First-principles data

Compound  Space group  Case  Functional  Remark  Result
PSiZn  C2/m  holes in the valence band  HSE06 + SOC  -  highest power factor over relaxation time (with a coefficient of at least 100 microvolt per K, 300 K) 4.3 ×10¹⁰ W/(m K² s)
BaO₆SnSrZr  F-43m  conduction electrons  HSE06 + SOC  -  highest power factor over relaxation time (with a coefficient of at least 100 microvolt per K, 300 K) 9.7 ×10¹⁰ W/(m K² s)
INbO₂  Pnma  holes in the valence band  HSE06 + SOC  -  highest power factor over relaxation time (300 K) 13 ×10¹⁰ W/(m K² s); highest power factor over relaxation time (600 K) 30 ×10¹⁰ W/(m K² s); highest power factor over relaxation time (900 K) 46 ×10¹⁰ W/(m K² s)
tungsten(IV) selenide (WSe₂)  P-6m2  holes in the valence band  HSE06 + SOC  -  highest power factor over relaxation time (300 K) 9.9 ×10¹⁰ W/(m K² s); highest power factor over relaxation time (600 K) 21 ×10¹⁰ W/(m K² s); highest power factor over relaxation time (900 K) 32 ×10¹⁰ W/(m K² s)
K3BP2  C2/c  electrons  r2SCAN + SOC  -  highest power factor over relaxation time (600 K) 28 ×10¹⁰ W/(m K² s); highest power factor over relaxation time (900 K) 43 ×10¹⁰ W/(m K² s)
Al4SiC4  P63mc  holes  HSE06 + SOC  -  highest power factor over relaxation time (300 K) 14 ×10¹⁰ W/(m K² s); highest power factor over relaxation time (600 K) 28 ×10¹⁰ W/(m K² s); highest power factor over relaxation time (900 K) 41 ×10¹⁰ W/(m K² s)
cubic titanium(IV) sulfide  Fd-3m  holes in the valence band  HSE06 + SOC  -  highest power factor over relaxation time (with a coefficient of at least 100 microvolt per K, 300 K) 4.9 ×10¹⁰ W/(m K² s); highest power factor over relaxation time (with a coefficient of at least 100 microvolt per K, 600 K) 26 ×10¹⁰ W/(m K² s)
orthorhombic barium silicide  -  holes in the valence band  r2SCAN + SOC  The undoped crystal's own electrons and holes change the coefficient by 10 μV/K or more up to 10¹⁸ per cm³ at 900 K, and the second set's often at heavier doping and lower temperature too. Those values hang on the gap, and on giving electrons and holes the same relaxation time. r2SCAN usually makes a gap too narrow. HSE06 gives these bands a gap of 1.28 eV  highest power factor over relaxation time (with a coefficient of at least 100 microvolt per K, 300 K) 5.9 ×10¹⁰ W/(m K² s)
N₂SeZr₂  P6₃/mmc  holes in the valence band  HSE06 + SOC  -  highest power factor over relaxation time (300 K) 5.4 ×10¹⁰ W/(m K² s); highest power factor over relaxation time (600 K) 15 ×10¹⁰ W/(m K² s); highest power factor over relaxation time (900 K) 30 ×10¹⁰ W/(m K² s)
Li6WN4  P42/nmc  electrons  HSE06 + SOC  -  highest power factor over relaxation time (300 K) 17 ×10¹⁰ W/(m K² s); highest power factor over relaxation time (600 K) 38 ×10¹⁰ W/(m K² s); highest power factor over relaxation time (900 K) 49 ×10¹⁰ W/(m K² s)
LiLaP4O12  C2/c  electrons  HSE06 + SOC  -  highest power factor over relaxation time (300 K) 3.0 ×10¹⁰ W/(m K² s); highest power factor over relaxation time (600 K) 7.6 ×10¹⁰ W/(m K² s); highest power factor over relaxation time (900 K) 10 ×10¹⁰ W/(m K² s)
lithium aluminum diselenide (LiAlSe₂)  Pna2₁  conduction electrons  HSE06 + SOC  -  highest power factor over relaxation time (900 K) 58 ×10¹⁰ W/(m K² s)